Computed values

At the HSE06 with spin-orbit coupling level, rucklidgeite (PbBi₂Te₄) shows an Eg (HSE06+SOC) of 0.17 eV, a signed inversion gap at the HSE06 level (positive if normal, negative if inverted) of -0.47 eV and a topologically nontrivial band gap calculated with HSE06 of 0.00 eV. At the r2SCAN+rVV10 level, Zn₃BeTe₄ (I4̄2m, No. 121) shows an atomic volume of 27 A^3/atom. According to PBEsol, h-ZrRuAs has an intrinsic resistivity at 300 K of 155 micro-ohm cm. At the r2SCAN+rVV10 level, SrGe2Se3 (P-3m1) shows an E_form of -0.8 eV atom⁻¹. According to r2SCAN+rVV10, LiC₅O₄N₂H₃·H₂O (P1, No. 1) has an E_form of -0.9 eV atom⁻¹. According to PBEsol, YPd₆Pb (Fm3̄m, No. 225) has a ρ(300 K) for 8 nm × 8 nm wire of 27.3 micro-ohm cm. At the r2SCAN+rVV10 level, Ba₃Ge₃I₂ (C2/m, No. 12) shows an E_form of -1.2 eV atom⁻¹. At the r2SCAN with spin-orbit coupling level, AuGeAs (R3m) shows a r2SCAN spin splitting at the conduction band minimum of 40 meV, a VBM spin splitting (r2SCAN) of 0.000 meV, an αR (VBM, r2SCAN) of 0.02 eV Å and a valence-band-edge valley splitting calculated with r²SCAN of 0.000 meV.